Task: estimate the LAK ΔSCF on r²SCAN geometries result for an O atom (neighbours Ga at 1.89 Å (which has 4 O), Zn at 2.02 Å (4 O), Zn at 2.04 Å (4 O), In at 2.13 Å (5 O); 2.64 Å from the defect) at an O vacancy (charge +2; the missing O was bonded to 2 In and 2 Ga; nearest metals Ga at 2.2 Å, In at 2.4 Å, In at 2.5 Å, Ga at 3.0 Å and Ga at 3.3 Å) in amorphous InGaZnO_x (In/Ga/Zn molar ratio 2/3/1) (remark: not checked against measurements; a learned potential made the glass; without the cell's charged background, about 0.2 eV higher per unit of positive charge).
Answer: core-level O 1s binding-energy shift (relative to its element's mean in the defect-free film) 1.07 eV

Task: estimate the optB88-vdW on rev-vdW-DF2 geometries result for an ordered monolayer of the alkyne C20H38 (R-C≡CH → RCC* + ½ H2, R = octadecyl) on adsorbate-free TiN(100) (3.74 molecules per nm², 1 per cell) (remark: not checked against measurements).
Answer: reaction energy per molecule (from the uncoated surface and the gas, negative if favourable) -2.50 eV